Simulation summary

With r²SCAN, we obtain for a C–O defect pair (C_Ge–Oᵢ) in Ge (at the measured lattice, charge 0, atom: Ge with 1 O at 1.77 Å, 1 C at 2.05 Å and 2 Ge at 2.49 Å, 1.8 Å from the defect) a QTAIM atomic charge of Ge in the ground state of 0.91 e and a defect-induced change in the Bader charge on germanium of 0.91 e.